First-principles data

ordered AlAs₀.₅Sb₀.₅ in P3m1 by PET-OMat-S+D3(BJ) (machine-learned potential) → bulk modulus 62 GPa
Ca2IrPd3Ga4 in C222, Sn substituting for Ga (site 1 of 3), 1 in 12 by r2SCAN+SOC → density of states within about 0.4 eV of the Fermi level 0.413 states/eV per atom
BaSrIrO4 in Cmcm by SevenNet-l3i5 (machine-learned potential) → volume 15.1 Å³/atom
Cs₃AuO in P6₃/mmc, (10-10)-oriented surface, d_slab = 13.4 Å by vdW-DF3-opt1 (remark: doubtful: it includes the strain energy of another functional's geometry) → surface energy 0.15 J/m2
Nb₂V₃Fe in P6₃/mmc, Fe_Nb⁰, 36-atom supercell, referenced to the pure elements by DFT (PBEsol) → formation energy 1.25 eV
HgZn3STe3 in P3m1, neutral Zn-on-Te antisite (next to 4 Zn), 32-atom cell by DFT (r2SCAN) → mean outward shift of the defect site's first shell of neighbours 0.076 Å, largest shift of a host atom 0.457 Å
Fe₄Pd₃Ni in C2/m by DFT (PBEsol) → longitudinal speed of sound in a polycrystal 5.336 km/s, transverse speed of sound in a polycrystal 2.516 km/s, elastic Debye temperature 361.5 K
Nb₃Te₅ in P1, V_Nb⁰ (site 2 of 6), 32-atom supercell, Te-rich conditions by DFT (r2SCAN) → formation energy -1.69 eV